Fe3Si deposited on GaP(110) | r2SCAN with HSE06 band edges (remark: this method failed a lab check: a barrier's change between two contacts on one III–V crystal; this method failed a lab check: a barrier's change between two nitrides or other such compounds on Si or Ge) | electron barrier: 0.98 eV | hole barrier: 1.25 eV
SrMg2Bi2(10-11) (P-3m1) on top of Li3PO4(100) (Pnma) | r2SCAN+rVV10 | work of separation: 0.55 J/m² | shortest distance across: 2.04 Å | interface dipole: 1.00 eV
VZn3 on Si(111) | r2SCAN with HSE06 band edges (remark: this method failed its lab check) | electron barrier: 0.56 eV | hole barrier: 0.56 eV
YSb deposited on AlGaAs2(001) | r2SCAN meta-GGA | interface energy: 0.49 J/m²
a-Al0.9Si0.1O1.55/GaN | r2SCAN with hybrid band edges (remark: a learned potential made the glass; this method failed a lab check: barrier for electrons) | electron barrier: 2.674 eV
largely disordered Al3Ir on amorphous ZrO2 with 2 O/nm² between them | r2SCAN with HSE06 band edges (remark: a learned potential made the glass; doubtful) | hole barrier: 4.349 eV
BePd deposited on AlN(000-1) | r2SCAN meta-GGA | interface energy: 1.12 J/m²
junction between AlAs1−xSbx (x = 0.625) and InAs, (001) orientation, at the in-plane lattice constant of InAs | HSE06+SOC | electron barrier from the first layer into the second: -1.130 eV | hole barrier from the first layer into the second: 0.072 eV | computed first layer's gap: 1.357 eV | computed second layer's gap: 0.300 eV
Yb(110) (Fm-3m) on top of Sr3BiN(110) (Pm-3m) | r2SCAN+rVV10 | shortest distance across: 3.37 Å | interface dipole: 0.99 eV
Ge3N4(10-10) (P31c) on Sr2Ta2O7(010) (Cmcm) | r2SCAN+rVV10 with HSE06 band edges | valence offset (film less substrate): 3.22 eV | conduction offset (film less substrate): 2.69 eV
Gd2BiO2(103) (I4/mmm) on top of CaGa4O7(100) (C2/c) | r2SCAN+rVV10 | shortest distance across: 1.90 Å | interface dipole: -0.98 eV
TiSi2(010) (Fddd) contact on Te2SO7(010) (Pmn2_1) | r2SCAN+rVV10 with HSE06 band edges (remark: this method failed a lab check: a barrier's change between two metals on one substrate) | electron barrier: 0.42 eV | hole barrier: 4.40 eV
Mo(110) (Im-3m) on top of Hf(0001) (P6_3/mmc) | r2SCAN+rVV10 | work of separation: 4.75 J/m² | shortest distance across: 2.61 Å | contact potential: -0.01 eV
AlSb/Al0.8125Ga0.1875Sb on InAs(001) | HSE06+SOC | electron barrier from the first layer into the second: 0.003 eV | hole barrier from the first layer into the second: -0.088 eV | computed first layer's gap: 1.419 eV | computed second layer's gap: 1.335 eV
Cu(111)/TaN(10−10) (tungsten carbide type) interface | r2SCAN+rVV10 | work of separation: 2.10 J/m² | work of adhesion (at most twice the metal's surface energy): 2.10 J/m² | contact angle: 82 degrees | spacing: 1.91 Å
P4/nmm ZrSiSe(001) on P-31m PbSb2O6(10-12) | r2SCAN+rVV10 with HSE06 band edges (remark: this method failed a lab check: a barrier's change between two metals on one substrate) | electron barrier: 0.54 eV | hole barrier: 2.67 eV
InGaAs2(112) (P-4m2) [zincblende (110)] on AlInP2(112) (P-4m2) [zincblende (110)] | r2SCAN+rVV10 with dielectric-dependent hybrid r2SCAN band edges (remark: not checked against measurements) | valence offset (film less substrate): 0.82 eV | conduction offset (film less substrate): -0.96 eV
MoTe2(0001) (P6_3/mmc) on top of GeS(100) (Pnma) | r2SCAN+rVV10 | work of separation: 0.36 J/m² | shortest distance across: 3.54 Å | interface dipole: -0.09 eV
HfO2(010) (Pbca) on top of Ge2Sb2Te5(0001) (P-3m1) | r2SCAN+rVV10 | work of separation: 0.41 J/m² | shortest distance across: 2.91 Å | interface dipole: 0.62 eV
InGaAs2(112) (P-4m2) [zincblende (110)] on top of Ca3SnO(110) (Pm-3m) | r2SCAN+rVV10 | work of separation: 1.05 J/m² | shortest distance across: 2.66 Å | interface dipole: 2.37 eV
TiSe2 contact to PbI2 monolayer | r2SCAN+rVV10 | unrelaxed work of separation: 0.195 J/m² | spacing: 3.537 Å | work function of the contact: 5.511 eV | change of vacuum level on adding the sheet: -0.139 eV
Cd(0001) on N-ended TaN(10−12) (tungsten carbide structure) | r2SCAN+rVV10 | work of separation: 0.98 J/m² | work of adhesion (at most twice the metal's surface energy): 0.92 J/m² | contact angle: 0 degrees | spacing: 1.99 Å
CuInSe2(110) (I-42d) on LiI(110) (Fm-3m) | r2SCAN+rVV10 with HSE06 band edges | valence offset (film less substrate): 1.25 eV | conduction offset (film less substrate): -2.97 eV
F-43m BeTe(110) on Fd-3m Si(110), fit 3 | r2SCAN+rVV10 | work of separation: 1.31 J/m² | shortest distance across: 2.23 Å | interface dipole: -0.57 eV
Fm-3m Co2FeAl(110) on P-4m2 AlInP2(100) [zincblende (110)] | r2SCAN+rVV10 with HSE06 band edges (remark: this method failed a lab check: a barrier's change between two metals on one substrate) | electron barrier: 0.85 eV | hole barrier: 1.33 eV
Ti2CCl2 contact to PdSe2 monolayer | r2SCAN+rVV10 with HSE06 band edges (remark: this method failed a lab check: a barrier's change between two contacts, against spectra) | electron barrier: 0.988 eV | hole barrier: 1.257 eV
crystalline NbTaN2 on an a-ZrO2 substrate, interfacial oxygen 2 nm⁻² | r2SCAN meta-GGA (remark: a learned potential made the glass) | work function of the parted electrode: 5.057 eV | unrelaxed work of separation: 3.992 J/m²
a-Nb0.8Ge0.2O2.4/4H-SiC | r2SCAN with hybrid band edges (remark: a learned potential made the glass; this method failed a lab check: barrier for electrons) | electron barrier: -0.08 eV
F-43m ZnSe(100) on P4/nmm PrOBr(001) | r2SCAN+rVV10 | work of separation: 0.44 J/m² | shortest distance across: 2.88 Å | interface dipole: 0.29 eV
W2B deposited on GaAs(110) | r2SCAN with HSE06 band edges (remark: this method failed its lab check) | electron barrier: 0.45 eV | hole barrier: 0.78 eV
Ho(10-10) (P6_3/mmc) on top of Ga2AsP(001) (P-4m2) [zincblende (100)] | r2SCAN+rVV10 | shortest distance across: 2.74 Å | interface dipole: -0.66 eV
crystalline W3VC4 on an a-ZrO2 substrate, interfacial oxygen 2 nm⁻² | r2SCAN with HSE06 band edges (remark: a learned potential made the glass; doubtful) | hole barrier: 3.283 eV